DFT results

PbMgS2 (P3m1) (at 2 GPa) was studied in AM05, where its m<sub>h</sub>* (harmonic average over directions) equals 0.615 m_e.
Within SevenNet-0 (machine-learned potential), CsScMgF<sub>6</sub> (No. 149) is found to have a c<sub>44</sub> of 9.31 GPa, a Voigt-Reuss-Hill Poisson ratio ν<sub>VRH</sub> of 0.312, a longitudinal sound speed in the polycrystalline material of 3.781 km/s, a v<sub>t</sub> (polycrystal) of 1.977 km/s and a Debye temperature (elastic) of 246.3 K.
C<sub>6</sub>H<sub>6</sub>BFO<sub>2</sub> (No. 14) (+2% biaxial strain in the (010) plane) was studied in rVV10, where its strain energy equals 0.834 meV atom⁻¹ and its average in-plane stress (tensile positive) equals 0.659 GPa.
Within r2SCAN+rVV10, BaSrZr<sub>3</sub>O<sub>8</sub> (No. 8) is found to have a formation energy from the elements of -3.59 eV/atom.
Within HSE06, Hf<sub>2</sub>OCl<sub>5</sub> (No. 139) is found to have a computed energy band gap of 0.00 eV.
Within PBEsol, LaPtAl<sub>2</sub> (No. 63) is found to have a volume of 21.2 Å3/atom.
Within PBEsol, MnNi<sub>6</sub>Ga (No. 123) is found to have a volume of 10.9 Å3/atom.
SnF<sub>4</sub> (No. 15) (at 3 GPa) was studied in r2SCAN+D3(BJ) (remark: doubtful), where its m<sub>h</sub>* (harmonic average over directions) equals 2.580 m_e.